Simulation summary

Within r2SCAN+rVV10, the reaction [C2H3O2]* + MoO2Br2 → Br* + [C2H3O2]MoO2Br at a full inhibitor layer of acetic acid (bound by AcOH + OH* → C2H3O2* + H2O; 3.4 per nm²), less one molecule per cell, on amorphous SiO2 with 4.1 OH per nm² (1.45 nm² cell) (remark: one patch of a glass that a learned potential made; the slab has a lower form) is found to have a reacting Mo-O distance at the transition state of 3.40 angstrom, a reacting Br-Si distance at the transition state of 2.38 angstrom, a reacting Mo-Br distance at the transition state of 2.95 angstrom and a reacting O-Si distance at the transition state of 2.13 angstrom.
Within r2SCAN+rVV10, the reaction [CHO2]* + Mo(CO)6 → [CHO2]Mo(CO)5* + CO at a full inhibitor layer of HCOOH (bound by HCOOH + OH* → CHO2* + H2O; 4.5 per nm²), less one molecule per cell, on amorphous Al₂O₃ film surface with an areal OH density of 7.2/nm² (1.11 nm² cell) (remark: an unconfirmed saddle; one patch of a glass that a learned potential made; the slab has a lower form) is found to have a reacting Mo-O distance at the transition state of 2.66 angstrom and a reacting Mo-C distance at the transition state of 2.62 angstrom.